- T-phase (P42/nmc) HfO<sub>2</sub> (110) film with 8 layers of metal ions and vacuum on both sides, indices in the a, b, c = 3.6, 3.6, 5.2 Å setting, adsorbate-free: PBEsol on r2SCAN+rVV10 geometries (remark: not checked against measurements; it may have no barrier to the lower form; only metastable) magnitude of the difference between its faces' vacuum levels 0.06 eV